Simulation summary

the gas-phase ligand exchange GaH(CH3)2 + SiH4 → GaH2(CH3) + SiH3CH3; ωB97X-D3(BJ); Ga-H distance (new bond in the first product) 1.57 Å; Ga-H Mayer bond order (new bond in the first product) 0.95; Hirshfeld charge on the Ga in the first product 0.43 e; Si-C distance (new bond in the second product) 1.87 Å; Si-C Mayer bond order (new bond in the second product) 1.10; Hirshfeld charge on the Si in the second product 0.31 e